Calculated properties

Fe2Co3Ga (P-3m1) was studied in DFT (LDA), where its density of states within about 0.4 eV of the Fermi level equals 0.779 states/eV per atom, its spin polarisation near the Fermi level equals -47.74 % and its largest spin moment on one atom equals 2.722 μB. A (010)-oriented surface of WMo2Si6 (Fmmm) (7.8-Å-thick slab) was studied in DFT (LDA), where its density of states within about 0.2 eV of the Fermi level equals 0.578 states/eV per atom. S_O (next to 1 Hf and 2 Sn) in HfSn2GeO8 (P-4m2) (1/16 substitution) was studied in DD-PBE0, where its theoretical widest gap near the Fermi level equals 3.358 eV and its theoretical gap between filled and empty levels equals 3.358 eV. Y5Zn (P4/mmm) was studied in DFT-PBEsol, where its density of states within about 0.2 eV of the Fermi level equals 1.300 states/eV per atom, its shear modulus (Hill average) equals 28.09 GPa, its Young's modulus (Hill average) equals 70.13 GPa, its elastic constant C11 equals 82.93 GPa, its elastic constant C12 equals 25.14 GPa and its elastic constant C13 equals 33.35 GPa. Within DFT-r2SCAN, Pb substituting for Ga in LaYPd5Ga2 (P4/mmm) (1 in 8) is found to have a substitution energy of 1.25 eV. Fe substituting for Ta (14-fold site) in Ta2Se (P4/nmm) (1 in 16) was studied in r2SCAN+D3(BJ), where its lattice constant a equals 3.349 Å, its lattice constant c equals 9.928 Å, its mean distance from the doped site to its 14 nearest neighbours equals 2.989 Å and its change in volume per atom equals -0.706 %. A (010)-oriented surface of MgCd4SeTe4 (Cm) (4.5-Å-thick slab) was studied in TM, where its theoretical band gap equals 2.29 eV. Within DFT-r2SCAN, a (100)-oriented surface of trirutile Ta2VO6 (7.1-Å-thick slab) (remark: not the ground state; doubtful: the gap is so narrow that the bands may be crossed or inverted) is found to have a theoretical band gap of 0.07 eV. Within HISS, Cd_Zn in zinc thiogallate (P-42m) (1/4 substitution) is found to have a theoretical widest gap near the Fermi level of 3.694 eV and a theoretical gap between filled and empty levels of 3.694 eV. Neutral V_As in Ba2GeNAs (P2_1/m) (vs. pure elements, 40 atoms/cell) was studied in DFT-r2SCAN, where its defect formation energy equals 2.35 eV. MnCo2Sn (Fm-3m) was studied in PBEsol+DMFT, where its largest lasting moment of a d shell in the paramagnet equals 3.562 μB and its largest instantaneous moment of a d shell equals 3.710 μB. Within DFT-r2SCAN, a (001)-oriented surface of ytterbium dodecaboride (Fm-3m) (3.7-Å-thick slab) is found to have a mean distance to the nearest neighbour of 1.734 Å, a distance between the film's outermost nuclei of 2.451 Å and a shortest distance between two atoms of 1.648 Å.